α-quartz GeO2 in P3121, H in an interstitial position next to a N-on-O substitution, charge +1, spin 1/2, about C1 symmetry, nucleus: H with 1 N at 1.04 Å, part of the defect, 1.04 Å from the atom with the most spin; HSE06; isotropic hyperfine constant a of the ¹H nucleus -59.7 MHz; T(¹H) (A∥ = A_iso + 2T) 29.5 MHz; spin density integrated over the atom's Voronoi cell 0.050 electrons; l = 0 projected spin population in the atom's PAW sphere -0.015 electrons; l = 1 component of the spin population in the atom's PAW sphere 0.007 electrons
cubic BN, H in an interstitial position next to a Be-on-B substitution, charge -1, spin 1/2, about C3v symmetry, nucleus: H with 1 Be at 1.49 Å and 3 B at 1.62 Å, part of the defect and with the most spin; DD-PBE0 on HSE06 geometries (remark: this charge is never the stable one); isotropic hyperfine constant a of the ¹H nucleus 1271 MHz; T(¹H) (A∥ = A_iso + 2T) 1.45 MHz; spin density integrated over the atom's Voronoi cell 0.474 electrons
ZrSiO4 in I41/amd, H in an interstitial position next to an Al-on-Si substitution, charge -1, spin 1/2, about C1 symmetry, nucleus: H with 1 O at 0.98 Å and 1 Zr at 2.49 Å, part of the defect, 2.49 Å from the atom with the most spin; PBEsol on HSE06 geometries (remark: this charge is never the stable one); isotropic hyperfine constant a of the ¹H nucleus 9.64 MHz; T(¹H) (A∥ = A_iso + 2T) 3.04 MHz; spin density integrated over the atom's Voronoi cell 0.014 electrons